Simulation summary

Task: estimate the HSE06 result for a molybdenum interstitial defect in zinc-blende BN (zero net charge) (remark: from a small supercell, whose images affect the defect strongly).
Answer: d(Mo–N) to the closest N atom 2.02 Å, radial force constant of the shortest Mo–N pair 21.2 eV/Å², interatomic distance r(Mo–N) to the 2nd through 3rd closest N atoms 2.03 Å, bond-stretching force constant between molybdenum and each of its 2nd to 3rd closest nitrogen atoms 20.1 eV/Å², molybdenum–nitrogen separation for the 4th to 6th closest neighbouring nitrogen atoms 2.05 Å and radial spring constant between molybdenum and the 4th to 6th closest nitrogen atoms 20.1 eV/Å²